First-principles data

With r²SCAN+rVV10, we obtain for an unsupported (001) nanosheet comprising 7 cationic layers of orthorhombic Pca21-Hf₀.₅Zr₀.₅O₂ (adsorbate-free, polar axis c, Hf and Zr ordered in alternate layers, +/− faces defined by the as-cleaved polarization) (remark: not checked against measurements; the film left that phase as it relaxed, and what it became depends on the search) an avg. O bond length (O CN = 4, positive polar face) of 2.24 Å and an avg. Bader charge of O (CN = 4, +P surface) of -1.37 e.